r2SCAN+rVV10 gives InSc3O2 in Pmmn, no. 59 a magnetization M of 0.00 Bohr magnetons per atom. HSE06 gives PbIF in P4/nmm a calculated smallest direct band-gap energy E_g,dir of 2.63 eV.